Calculated properties

RhNi3Se4 (space group #215) was studied in DFT (r2SCAN), where its Ni–Se nearest-neighbor distance equals 2.34 Å and its Rh–Se nearest-neighbor distance equals 2.44 Å.